First-principles data

scalar-relativistic r²SCAN run on an isolated pair of neutral V and Pd atoms, lowest electronic state found, the interaction energy over the bare nuclei's repulsion (remark: not checked against measurements; r2SCAN's free V atom has a configuration that isn't the lowest in CCSD(T)) finished: screening function (0.9 Å apart) = 0.0109, screening function (1 Å apart) = 0.00739, screening function (1.1 Å apart) = 0.00495, screening function (1.2 Å apart) = 0.00325, screening function (1.3 Å apart) = 0.00206, screening function (1.4 Å apart) = 0.00125
scalar-relativistic r²SCAN run on pair of neutral Mo and Xe atoms in vacuum, pair potential normalized to the Coulomb repulsion of the bare nuclei, lowest electronic state obtained (remark: not checked against measurements) finished: screening function (0.35 Å apart) = 0.0928, screening function (0.4 Å apart) = 0.0730, screening function (0.45 Å apart) = 0.0592, screening function (0.5 Å apart) = 0.0490, screening function (0.6 Å apart) = 0.0338, screening function (0.7 Å apart) = 0.0229
scalar-relativistic r²SCAN run on an isolated pair of neutral Zr and Tc atoms, lowest electronic state found, the interaction energy over the bare nuclei's repulsion (remark: not checked against measurements; r2SCAN's free Zr atom has a configuration that isn't the lowest in CCSD(T); r2SCAN's free Tc atom has a configuration that isn't the lowest in CCSD(T)) finished: screening function (1 Å apart) = 0.00724, screening function (1.1 Å apart) = 0.00470, screening function (1.2 Å apart) = 0.00298, screening function (1.3 Å apart) = 0.00181, screening function (1.4 Å apart) = 0.000999, screening function (1.5 Å apart) = 0.000454
scalar-relativistic r²SCAN run on pair of neutral C and Zn atoms in vacuum, pair potential normalized to the Coulomb repulsion of the bare nuclei, lowest electronic state obtained (remark: not checked against measurements) finished: screening function (1.5 Å apart) = 0.000355, screening function (1.6 Å apart) = -0.000282, screening function (1.8 Å apart) = -0.000944